DFT results

AgAu2Fe4 [Cmmm]; r2SCAN (remark: doubtful: it includes the strain energy of another functional's geometry); enthalpy of formation 0.2 eV/atom
Ge2TaTi6 [P-62m]; SCAN (remark: doubtful: it includes the strain energy of another functional's geometry); enthalpy of formation -0.3 eV/atom
SnW2O8 [P-3m1]; vdW-DF (remark: doubtful: it includes the strain energy of another functional's geometry); enthalpy of formation -2.2 eV/atom
Co2Ge2Nb [P4/mbm]; revTPSS (remark: doubtful: it includes the strain energy of another functional's geometry); enthalpy of formation -0.3 eV/atom
Ca4O10Zr3 [I4/mmm]; PBEsol; enthalpy of formation -3.2 eV/atom
Na2PdCl6 [R-3]; optB88-vdW; enthalpy of formation -1.3 eV/atom
Au4Ge [I4/m]; r2SCAN; enthalpy of formation 0.1 eV/atom
ordered AlP0.4As0.2Sb0.4 [Cc]; PET-OMAD-S (machine-learned potential); enthalpy of formation -0.3 eV/atom
Cl5Cs2NaNbO [I4mm]; SevenNet-0 (machine-learned potential); enthalpy of formation -1.9 eV/atom
LiO2Ta [P3m1], 25% unlike-species pairs, P3m1 ordering; AM05 (remark: doubtful: it includes the strain energy of another functional's geometry); enthalpy of formation -1.9 eV/atom
BaGe6 [Cmcm]; PET-OMat-S (machine-learned potential); enthalpy of formation -0.1 eV/atom
Al2B2MoNb3 [P3m1]; r2SCAN; enthalpy of formation -0.4 eV/atom